Simulation summary

| Compound | System | Functional | Remark | Result |
|---|---|---|---|---|
| amorphous InGaZnO4 with a low mass density of 4.75 g cm⁻³ | O atom (bonded to 2 In and 1 Zn at 2.06 to 2.09 Å), defect-free, quenched sample 4 | r2SCAN with semicore states | such values missed their lab check; a learned potential made the glass | ¹⁷O quadrupole coupling constant (C_Q) 6.37 MHz |
| 3C-SiC (F-43m) containing 3.0×10²¹ cm⁻³ of substitutional Sn_C (6.25% of the C sublattice) | periodic array of neutral dopants, at the undoped r2SCAN lattice, no spin-orbit coupling | DFT (r2SCAN) | not checked against measurements; the doped cell is a semimetal | conduction-band velocity normalised to the undoped value, after correction for supercell folding, at the energy to which one electron per dopant would fill the band 1; fraction of spectral weight remaining in the unfolded conduction band at the one-electron-per-dopant filling level 78 %; Sn contribution to the conduction band at the energy reached by filling it with one electron per dopant 8.6 %; CB weight on replaced host atom (undoped, at EF for n = N_dopant) 1.5 % |